{"formula": "BaYAu2", "sg": "P4/mmm", "xc": "DFT (r2SCAN)", "elastic constant (C11) [GPa]": 83.7, "elastic constant (C12) [GPa]": 41.4, "elastic constant (C13) [GPa]": 41.4, "elastic constant (C33) [GPa]": 94.7, "elastic constant (C44) [GPa]": 16.2, "elastic constant (C66) [GPa]": 27.9}
{"formula": "CuZnP2O7", "sg": "No. 2", "xc": "DFT (r2SCAN)", "elastic constant (C45) [GPa]": -5.7, "elastic constant (C46) [GPa]": 8.4, "elastic constant (C56) [GPa]": -3.5}
{"formula": "Sn2Se3", "sg": "No. 164", "xc": "r²SCAN+rVV10", "elastic constant (C11) [GPa]": 79.1, "elastic constant (C12) [GPa]": 28.1, "elastic constant (C13) [GPa]": 23.3, "elastic constant (C33) [GPa]": 45.9, "elastic constant (C44) [GPa]": 12.3, "elastic constant (C14) [GPa]": 2.2}
{"formula": "Ni2PtSn", "sg": "No. 123", "xc": "DFT (r2SCAN)", "elastic constant (C11) [GPa]": 299, "elastic constant (C12) [GPa]": 160, "elastic constant (C13) [GPa]": 152, "elastic constant (C33) [GPa]": 265, "elastic constant (C44) [GPa]": 105, "elastic constant (C66) [GPa]": 85.4}